Calculated properties

Compound  Symmetry  System  Functional  Remark  Result
K<sub>2</sub>(OH)Br  P2<sub>1</sub>/m  Cl-on-O substitution (Cl<sub>O</sub>), in the growth environment that most promotes this defect  r2SCAN with HSE06 band edges  -  formation energy (charge +1, Fermi level at VBM) 0.26 eV; formation energy (charge 0, Fermi level at VBM) 3.66 eV; formation energy (charge -1, Fermi level at VBM) 7.36 eV
kesterite-type ZnCu₂GeS₄  -  (1 1 2) slab, 3 S (out of 4 S) termination above Cu₂ZnGe, from the bulk band edges  DFT (r2SCAN)  -  conduction band minimum below the vacuum level 4.7 eV
Ag2Al2TeS3  C2  Ag vacancy  DD-RSH-CAM  further charges may be stable  (-/0) CTL above the VBM 0.59 eV; (-/0) CTL below the CBM 2.52 eV
AlN  -  complex formed by a Si-on-Al substitution and a Ca-on-Al substitution (Si<sub>Al</sub>–Ca<sub>Al</sub>)  hybrid DFT (HSE06)  at or just beyond a band edge in HSE06  (2-/0) CTL above the VBM 5.92 eV; (2-/0) CTL below the CBM -0.32 eV
Hg<sub>2</sub>(H<sub>4</sub>TeO<sub>6</sub>)(H<sub>6</sub>TeO<sub>6</sub>)·2H<sub>2</sub>O(-111) surface  P-1  terminated by H over H, O and H<sub>2</sub>O<sub>2</sub>  r2SCAN+rVV10  -  H surface-atom displacement along the outward normal, referenced to the slab center -0.39 Å
Pb<sub>2</sub>ZnO<sub>2</sub>Cl<sub>2</sub>  C2/m  -  hybrid DFT (HSE06)  -  computed single-layer band gap 4.36 eV
Ruddlesden-Popper Ca<sub>2</sub>MnO<sub>4</sub>(101) surface  I4<sub>1</sub>/acd  terminated by O over CaO and Mn  r2SCAN+U  -  computed electronic band gap of the surface 1.05 eV
CrVO4-type VPO4  Cmcm  (112) surface, ending in O over O  r2SCAN+U  -  occupied surface-state energy relative to the VBM 0.23 eV; mean tensile surface stress (τ<sub>11</sub> + τ<sub>22</sub>)/2 1.9 N/m